Computed values

| crystal | space group | case | functional | remark | result |
|---|---|---|---|---|---|
| threefold-coordinated N with a dangling bond (bonded to three Ga) near the Al₂SiO₅/GaN(0001) interface | - | 1.1 Å into the GaN from interface 2, the N face, (000-1), of GaN against Al2SiO5, total charge 0, reaction: N• + H2 → N-H + H | LC-ωPBE | one path at one site in one model; the start was held apart, and is no minimum; the released atom ends up bonded, not free; not checked against measurements | energy of the initial state with respect to the neutral dangling bond plus free H₂ 0.75 eV |
| aqueous etch step in which acetic acid breaks the Si-O bond of the SiO₂ model cluster Si(OSiH₃)₂(OH)-OSiH₃ | - | associative attack at 1 molar etchant, with 3 more water molecules included explicitly | PBE0-D3(BJ)/SMD//B3LYP-D4 | this method missed its lab check | ΔG of the reactant complex vs. separated reactants (25 °C) 13.5 kJ/mol; Gibbs energy change from the separated reactants to the first intermediate (adduct) at 25 °C 75.9 kJ/mol; Gibbs free energy change from the separated reactants to the second intermediate, an adduct, at 25 °C 73.7 kJ/mol; Gibbs free energy change from the isolated reactants to transition state 3 (silicon–oxygen bond scission) at 25 °C 81.4 kJ/mol; ΔG(separated reactants → product complex) at 25 °C 53.9 kJ/mol |
| surface reaction TiI₄* + AlH₃* → AlH₃I* + TiI₃* on the Al-terminated γ-TiAl(110) surface | - | - | optB88-vdW//rev-vdW-DF2 | the same calculation in rev-vdW-DF2 missed its lab check; an adsorbed state has a lower form, perhaps behind a barrier; only an estimate, as no saddle converged; further bonds break past the saddle | reaction barrier referenced to the separately adsorbed reactants 0.00 eV |
| In₂O₃ in the amorphous state | - | In atom (bonded to 4 O; to 5 O without the defect; 2.75 Å from the defect) at an O vacancy holding two H (charge +2; as one H on metal and a hydroxyl; the missing O was bonded to 4 In; nearest metals In at 2.0 Å, In at 2.1 Å, In at 2.7 Å, In at 2.8 Å and In at 3.8 Å) | LAK on r2SCAN geometries | such values missed their lab check, which had only other elements; a learned potential made the glass | quadrupole coupling constant C_Q of ¹¹⁵In 253 MHz |
| a-In–Ga–Zn–O with cation ratio In:Ga:Zn = 2:1:2 | - | Zn atom (bonded to 5 O; to 6 O without the defect; 2.84 Å from the defect) at an O vacancy holding two H (charge +2; as one H on metal and a hydroxyl; the missing O was bonded to 2 In and 2 Zn; nearest metals In at 2.2 Å, In at 2.6 Å, Zn at 2.7 Å, Zn at 3.0 Å and In at 3.8 Å) | r2SCAN | not checked against measurements; a learned potential made the glass; the structure isn't a minimum in HSE06; without the cell's charged background, about 0.2 eV higher per unit of positive charge; with the core hole its sign may differ | initial-state Zn 1s core-level shift (CLS) from the mean Zn binding energy in the defect-free film -0.23 eV; initial-state Zn 1s core-level binding energy shift relative to the same atom in the defect-free structure 0.05 eV |
| bare Ru(0001) surface | - | band of the in-plane vibration of H bonded to three Ru (the higher in wavenumber of 2 such; one mode per cell) at the reacting site after the step H2O → OH* + H* (H2O dissociates at a bond to H), cell area 1.0 nm² | r2SCAN+rVV10 | not checked against measurements; the product may have lower forms | out-of-plane IR intensity per cell 0.0 km/mol |
| intermediate in the aqueous cleavage of the Si-N bond of Si(NH2)3-NH2 (a cluster model of silicon nitride) by H2O2 (keeping its O-O bond) | - | 3 further explicit waters, etchant at 1 mol/L, associative path; at this point: adduct | ωB97M-V/SMD//B3LYP-D4 | - | WBI of the Si–N bond to the leaving group 0.40; net atomic charge of the silicon centre from intrinsic atomic orbitals 1.72 e; charge of the departing N atom in the intrinsic atomic orbital basis -0.76 e; Si-O WBO (newly formed bond) 0.51 |
| O-deficient site (V_O) with added H close to the a-HfO₂/a-In₂O₃ interface | - | 6.5 angstroms inside the In₂O₃ (amorphous) from interface 1 | r2SCAN | one site in one model; one charge is only metastable; the glass itself may hold the carrier; the passivant doesn't stay bonded at the defect; a nearby site is lower; a lower state of another sort isn't counted; its depth differs with its charge; the same calculation in HSE06 missed its lab check | trap energy ET − EV for the +3/+1 transition, with respect to the a-In₂O₃ valence band 1.88 eV |
| formation of the neutral complex [Sn(SO₄)(H₂O)₃] from [Sn(H₂O)₅]²⁺ and SO₄²⁻ with release of 2 H₂O in aqueous solution | - | ligand, in any protonation state: sulfate | r2SCAN-D4/SMD//B3LYP-D4 with no outer waters | the same calculation in ωB97M-V/SMD missed its lab check; the method's mean absolute error on like measurements is 8.8 log units | base-10 logarithm of the binding constant K at 25 °C 15.6 |
| ZrCd intermetallic | P4/nmm, No. 129 | r2SCAN-relaxed structure | LAK + Boltzmann transport with a constant mean free path | the same calculation in r2SCAN missed its lab check | apparent charge-carrier density from the modulus of the mean Hall constant at 295 K 2.34 ×10²² cm⁻³; Hall mobility per nanometre of carrier mean free path (T = 295 K) 1.98 cm² V⁻¹ s⁻¹ |
| Hf₀.₅Zr₀.₅O₂ (polar orthorhombic Pca2₁) doped with Er on 18.8% of the cation sublattice and charge-balanced by vacancies on 4.69% of O sites | - | stress-free, Hf₁₃Zr₁₃Er₆O₆₁ SQS supercell, one configuration | HSE06 | not checked against measurements; the polar phase is strongly distorted; a more distorted form of the stress-free polar phase is lower | arithmetic mean of the Voigt and Reuss bulk moduli 197 GPa; shear modulus (Voigt–Reuss–Hill average) 88 GPa |
| fluorinated α-Al₂O₃(0001) with 15.3 F/nm² | - | reaction Al* + 3 F* + 2 NH3(g) → Al vacancy + AlF3(NH3)2(g) at a top Al atom (originally bonded to 3 O and 3 F), 1.37 nm² surface cell | ωB97M-V//r2SCAN+rVV10 | not checked against measurements | total reaction energy per atom removed 1.96 eV |
| ferroelectric Pca2_1 Hf₀.₅Zr₀.₅O₂(111) film sandwiched between Ru(0001) electrodes under short-circuit conditions | - | 6 cation planes thick, ordered alloy, hcp Ru strained to fit the film, abrupt single-domain model, polarization counted from cubic fluorite, with Al in place of all the outermost cations and 1/2 O removed for each outermost cation at its top interface | PBEsol on r2SCAN+rVV10 geometries | not checked against measurements | average electron barrier of the two contacts, poled up minus poled down -0.13 eV; ΔE (Pup state minus P_down state) -0.18 J/m^2 |
| one tin atom on an unsupported, defect-free monolayer of 1T-TiS₂ | - | where the atom settles on the sheet | r2SCAN+rVV10 | the spin state depends on the k-mesh | Hirshfeld magnetic moment of Sn 0.01 μ_B; total magnetic moment 0.98 μ_B |
| HZO | Pc, No. 7 | C_O–N_O center, polar orthorhombic phase, Hf and Zr in alternate (001) planes, charge +3, on the O site with 2 Hf at 2.04 to 2.13 Å and 1 Zr at 2.17 Å and the O site with 2 Hf at 2.13 to 2.25 Å and 2 Zr at 2.13 to 2.26 Å, atom: Hf with 5 O at 2.05 to 2.14 Å, 1 N at 2.22 Å and 1 C at 2.32 Å, 2.2 Å from the defect | HSE06 ΔSCF on r2SCAN geometries | such values missed their lab check, which had only other elements; the frozen core may make Hf's shifts 10 to 20% too large | Hf 4f binding energy shift with respect to the pristine bulk 0.09 eV |
| rutile TiO₂ with 2 Ti replaced by Ga and 1 by W in a supercell of 8 formula units | - | lowest-energy configuration found, zero stress, space group C2 | r2SCAN+rVV10 | not checked against measurements | calculated band-gap energy 2.32 eV |